Task: estimate the r²SCAN result for V4CrRu in P4/mmm.
Answer: mass density 7.677 g/cm³, mean NN distance 2.547 Å, a 2.942 Å, c-axis length 8.916 Å and average distance from the Cr site to its 8 nearest neighbors 2.517 Å

Task: estimate the GGA-PBEsol result for Cd2NiO3 in P-3m1.
Answer: net magnetic moment μ 0.33 μB/atom

Task: estimate the MACE-MPA-0 (machine-learned potential) result for Cd2HgS2Te in Imm2.
Answer: lowest zone-center optical phonon frequency (negative if imaginary) 34.69 cm^-1

Q: What does HSE06 give for stannite Cu2CdSnS4 in I-42m?
A: The V/N is 21.5 Å³/atom.

Task: estimate the r²SCAN result for carbon dioxide in P42/mnm (started as P41212) (remark: doubtful: it includes the strain energy of another functional's geometry).
Answer: heat of formation -1.35 eV atom⁻¹

Task: estimate the MACE-MPA-0 (machine-learned potential) result for Mg2Pt2ZnIn in P-4m2.
Answer: heat of formation -0.55 eV atom⁻¹

Q: What does r2SCAN+rVV10 give for ZnCoAl4O8 in F-43m?
A: The V/N is 9.4 Å³/atom.

Task: estimate the r2SCAN+rVV10 result for WCl6 in R-3 (at 1.5 GPa) (remark: doubtful).
Answer: electron band mass 0.90 m₀

Task: estimate the GGA-PBEsol result for La2YCu3O6 in C2/m (+3% biaxial strain in the (001) plane).
Answer: longest center-to-vertex distance in the O coordination polyhedron 1.807 Å and out-of-plane strain normal to (001) -3.910 %

Q: What does SevenNet-0 (machine-learned potential) give for AgIn2Bi in R3m (remark: without LO-TO splitting)?
A: The highest optical phonon frequency at Γ is 106 cm^-1.

Task: estimate the GGA-PBEsol result for sodium chromite in C2/m (on the lattice of InCrO2).
Answer: highest spin magnetic moment among all atomic sites 2.627 μ_B

Task: estimate the PET-OMat-S (machine-learned potential) result for Cu2CaGeSe4 in I-42m.
Answer: heat of formation -0.62 eV atom⁻¹

Q: What does LDA give for NaGaW2O8 in P-3m1?
A: The calculated electronic band gap is 4.57 eV.

Task: estimate the r2SCAN+D3(BJ) result for In2SSe2 in R3m.
Answer: V/N 24.4 Å³/atom

Task: estimate the HSE06 result for AuScO2 in R-3m.
Answer: calculated electronic band gap 2.95 eV

Q: What does r²SCAN give for Zr4AlIn in Pmma?
A: The mass density is 6.527 g/cm³ and the mean NN distance is 2.905 Å.

Q: What does HSE06+BSE give for La2ScAlO6 in I4/m?
A: The reflectance at 589 nm is 13.09 % and the n at 589 nm is 2.134.

Q: What does TASK give for Pd2Ni3In2 in C2/m (+4.5% shear strain between [100] and [010])?
A: The mean density of states in a window of roughly ±0.2 eV centred on EF is 0.614 states/eV per atom.

Q: What does HLE16 give for C9H5N in P-1 (+1.5% biaxial strain in the (001) plane) (remark: doubtful)?
A: The hole effective mass (harmonic mean over directions) is 4.388 m₀.

Q: What does DD-r2SCANH give for C6H6N4O2 in P-1 (at 2 GPa)?
A: The calculated electronic band gap is 5.50 eV.

Task: estimate the r²SCAN result for Sc5HfN5 in C2/m (at 6 GPa).
Answer: longest center-to-vertex distance in the Hf coordination polyhedron 2.229 Å and volume strain εV -2.901 %

Task: estimate the GW (G0W0 from PBEsol) result for BaSr3O8 in Pmm2 (+2.25% shear strain between [001] and [100]).
Answer: calculated electronic band gap 4.79 eV

Q: What does PET-OMat-S (machine-learned potential) give for V4W3 in I4/mmm?
A: The bulk modulus K is 220 GPa.

Task: estimate the r2SCAN+D3(BJ) result for xenon in P63/mmc.
Answer: V/N 61.3 Å³/atom

Q: What does GGA-PBEsol give for DyAgCu4 in F-43m (on the lattice of UAgCu4)?
A: The mean NN distance is 2.618 Å and the average distance from the Dy site to its 16 nearest neighbors is 2.950 Å.

Task: estimate the SevenNet-l3i5 (machine-learned potential) result for cerium gallate in R-3c.
Answer: V/N 12.0 Å³/atom

Q: What does GGA-PBEsol give for NiGaF6 in R-3 (spins alternating (10-10) planes)?
A: The highest spin magnetic moment among all atomic sites is 0.812 μ_B and the total energy minus that of the run with ferromagnetic starting moments is -31.37 meV per Ni atom.

Task: estimate the BEEF-vdW result for Hf7AlC2N2 in Pmm2 (at 16 GPa).
Answer: mean density of states in a window of roughly ±0.4 eV centred on EF 0.474 states/eV per atom

Q: What does LDA give for Fe2Mn3Pt2Ni in Pmm2?
A: The net magnetic moment μ is 2.06 μB/atom.

Task: estimate the TASK result for BeMg3S2Se2 in R3m (-2.25% biaxial strain in the (10-10) plane).
Answer: calculated electronic band gap 4.28 eV

Q: What does LDA give for SnGe3O8 in C2/m?
A: The calculated minimum vertical band gap is 1.229 eV.

Task: estimate the HSE03 result for PdPtSi2 in P4mm (+0.5% uniaxial strain along [100]).
Answer: calculated electronic band gap 0.00 eV